ordered In0.5Ga0.5Te (R-3m, rhombohedral) was studied in DFT (PBEsol), where its density of states within about 0.2 eV of the Fermi level equals 0.424 states/eV per atom and its mean Fermi velocity equals 9.308 10⁵ m/s. Within DFT (PBEsol), Au3Bi (Pmmn) is found to have a density of states within about 0.2 eV of the Fermi level of 0.444 states/eV per atom. Within r2SCAN meta-GGA, the (001) face of rock-salt hafnium nitride (6.8 Å film) is found to have a density of states within about 0.2 eV of the Fermi level of 0.308 states/eV per atom. The (100) face of WMo5 (P2/m, monoclinic) (5.4 Å film) was studied in DFT (PBE), where its density of states within about 0.2 eV of the Fermi level equals 1.198 states/eV per atom.